We ran DFT (PBEsol) on zinc-blende MgSe and found that its energy of formation is -1.2 eV/atom. In the lab, MgSe (rocksalt, Fm-3m) shows a formation enthalpy of -272.3 kJ/mol (298 K).
We ran DFT (r2SCAN) on Al6 Ti1 W1 (C2/m) (uniaxial strain ε = -1.5% along [010]) and found that its volume is 15 Å³/atom.
We ran MACE-MPA-0 (machine-learned potential) on MoSnSi (P3212) (-1% biaxial strain in the (0001) plane) and found that its energy relative to the unstrained cell is 2.575 meV/atom and its mean in-plane stress, positive in tension is -2.634 GPa.
We ran GFN1-xTB (tight binding) on SnGe3 (P-3m1) (+1.6% biaxial strain in the (0001) plane, other dimensions held) and found that its energy relative to the unstrained cell is 5.779 meV/atom and its mean in-plane stress, positive in tension is 2.097 GPa.